Computed values

compound & space group & theory & result \\
\hline
Y4Ru3Au & P4/mmm & r2SCAN & volume 20.3 Å^3/atom \\
Hf$_2$Pd$_3$Au & P4mm & r2SCAN & average volume of hafnium atoms by Bader partitioning 12.8 Å3; average volume of palladium atoms by Bader partitioning 18.8 Å3; average volume of gold atoms by Bader partitioning 20.9 Å3 \\
C$_{11}$H$_{19}$NO$_4$ & P1 & r2SCAN+rVV10 & shear modulus μ 7.4 GPa; Young's modulus E 18.6 GPa; negative ratio of transverse to axial strain 0.26; ρ$_{calc}$ 1.33 g cm⁻³; bulk modulus under hydrostatic loading 11.3 GPa; universal elastic anisotropy index 2.6 \\
MgV4O10 & Pm & HSE06 & magnitude of the largest V magnetic moment within atomic spheres 0.70 μ_B \\